First-principles data

Within PBE, Sc₃CdAg₂Sn₃ intermetallic (space group #38) (remark: doubtful: it includes the strain energy of another functional's geometry) is found to have an E_mix (ref. ScAgSn and ScCdSn, both P6̄2m) of -2.657 meV atom⁻¹.